First-principles data

Calculations on trigonal Pt$_3$Te$_7$ (space group P-3, trigonal) with r2SCAN+rVV10 yield a formation energy of -0.35 eV per atom.
Calculations on rhombohedral ordered Mg$_{2.8125}$Cd$_{0.1875}$N$_2$ (space group R3, rhombohedral) with HSEsol yield a formation energy of -0.77 eV per atom.
Calculations on orthorhombic Pd$_5$Au$_4$Sn (space group Cmmm, orthorhombic) with r2SCAN meta-GGA yield a formation energy of -0.25 eV per atom.
Calculations on TlBaZr2O6 (space group Fm-3m) with r2SCAN meta-GGA yield a formation energy of -2.95 eV per atom.
With r2SCAN+rVV10, we obtain for monoclinic Mg$_3$Mn$_2$(CN$_2$)$_5$ (space group C2/m, monoclinic) a formation energy of -0.61 eV per atom.
With r2SCAN+rVV10, we obtain for rhombohedral In$_6$AlAs$_7$ (space group R3, rhombohedral) a formation energy of -0.39 eV per atom.
With r2SCAN+rVV10, we obtain for tetragonal LiBaGa$_2$AlN$_4$ (space group P4$_2$/m, tetragonal) a formation energy of -0.93 eV per atom.
Calculations on cubic TbP (space group Fm-3m, cubic) with r2SCAN meta-GGA yield a formation energy of -1.88 eV per atom.
Calculations on rhombohedral Ge$_2$(CN$_2$)$_3$ (space group R-3c, rhombohedral) with HSE06 hybrid DFT yield a formation energy of 0.26 eV per atom.
Calculations on tetragonal ScCoGe (space group P4/nmm, tetragonal) with r2SCAN meta-GGA yield a formation energy of -0.65 eV per atom.
With DFT-LDA, we obtain for orthorhombic Al$_4$SiC$_4$ (space group Pmmn, orthorhombic) a formation energy of -0.13 eV per atom.
With r2SCAN meta-GGA, we obtain for orthorhombic MgMn$_2$Fe$_4$Sn$_6$ (space group Cmmm, orthorhombic) a formation energy of 0.02 eV per atom.
With r2SCAN+rVV10, we obtain for trigonal La$_9$C$_{48}$O$_8$ (space group P-3m1, trigonal) a formation energy of -0.80 eV per atom.
Calculations on Sc2CSb (space group R-3m) with r2SCAN meta-GGA yield a formation energy of -0.86 eV per atom.
Calculations on orthorhombic BaCdSiSe$_4$ (space group I222, orthorhombic) with r2SCAN+rVV10 yield a formation energy of -1.16 eV per atom.
With r2SCAN+rVV10, we obtain for orthorhombic RbPbCl$_3$ (space group Pnma, orthorhombic) a formation energy of -1.79 eV per atom.